| Formula | Symmetry | System | Theory | Result |
|---|---|---|---|---|
| Sn₅Si | P1̄, No. 2 | - | r2SCAN | formation enthalpy 0.1 eV per atom |
| MnPdPt | I4/mmm | (001) surface | r2SCAN | surface energy per unit area 1.7 J m-2 |
| Ba₂Ni₂O₅ | I4₁/amd, No. 141 | - | r2SCAN | net magnetic moment μ 0.0 μB/atom |
| ordered Cd₀.₂Zn₀.₈O | I4̄, No. 82 | - | r2SCAN | formation enthalpy -1.5 eV per atom |
| Er(OH)Se | R-3m | - | r2SCAN+rVV10 | volume 16 Å³/atom |
| MgMnScO₄ | P2/m, No. 10 | - | r2SCAN+U | max. atomic moment 3.23 μ_B; spontaneous magnetization 0.00 T; energetic preference for ferromagnetism over the lowest-lying alternative ordering -55 meV per magnetic atom |
| Be5SiB2C | I-4m2 | - | r2SCAN | net magnetic moment μ 0.0 μB/atom |
| V₅Ru₂Pt₃ | C2/m, No. 12 | - | r2SCAN | volume 14 Å³/atom |